crystal	symmetry	method	result
ZnSbF5	#15	r2SCAN meta-GGA	formation enthalpy -2.46 eV atom⁻¹
C9H16O5	#4	r2SCAN+rVV10 shifted to the HSE06 gap	optical absorption edge at 1 μm⁻¹ (direct transitions only) 7.60 eV; calculated absorption onset energy minus bandgap 0.33 eV; optical absorption edge at 10 μm⁻¹ (direct transitions only) 8.26 eV; linear absorption coefficient (direct transitions, 589 nm) 0.00 per μm; ideal solar cell efficiency for a 0.5 μm thick absorber with direct absorption only 0.0 %